Simulation summary

## monoclinic Ag₂Ir₂O₅ (P2/m, monoclinic)
DFT (r2SCAN) results
volume: 11.9 Å³/atom

## monoclinic Ge₂MoS₇ (P2, monoclinic)
r2SCAN+rVV10 results
volume: 23.3 Å³/atom

## tetragonal Ta₃BC₂ (I4₁/amd, tetragonal)
DFT (r2SCAN) results
volume: 11.2 Å³/atom

## monoclinic BaYNiO₄ (P2₁/m, monoclinic)
r2SCAN+U results
volume: 13.9 Å³/atom

## tetragonal Sr₂V₅O₉ (P4/mmm, tetragonal)
DFT (r2SCAN) results
volume: 10.8 Å³/atom

## monoclinic Pt₃C (C2/m, monoclinic), spin polarisation off
DFT (r2SCAN) results
volume: 14.2 Å³/atom

## triclinic TaRh₃Ge₃ (P1, triclinic)
DFT (r2SCAN) results
volume: 16.2 Å³/atom

## monoclinic MgReN₃ (Cc, monoclinic)
DFT (r2SCAN) results
volume: 19.3 Å³/atom